DFT results

Calculations on TaNbCo₄ in F4̄3m (-1% [001] uniaxial strain) with PBEsol yield a DOS within ~0.2 eV of EF of 1.506 states/eV per atom, a spin polarization near the Fermi level of -7.40 %, a max. atomic spin moment ms of 0.182 Bohr magnetons, a strain energy Es of 1.218 meV/atom and a tension-positive uniaxial stress of -2.991 GPa. With vdW-DF-C09, we obtain for Hf₂ZrMoC₄ in C2/m a DOS within ~0.2 eV of EF of 0.359 states/eV per atom.